DFT results

At the DD-RSH-CAM level, a carbon interstitial defect in monoclinic arsenic triselenide [C2/m] shows a distance from the C atom to its nearest neighbour, As (charge +4) of 1.94 Å, a distance from the C atom to its nearest neighbour, Se (charge +2) of 1.95 Å and a distance from the C atom to its nearest neighbour, Se (charge -2) of 1.90 Å.
At the DD-RSH-CAM level, carbon substituting for indium in cubic ordered In$_{0.75}$Al$_{0.25}$As [P-43m] (an ordered alloy) shows a distance from the C atom to its nearest neighbour, As (charge +1) of 2.09 Å and a displacement of the C atom from the lattice site (charge +1) of 0.03 Å.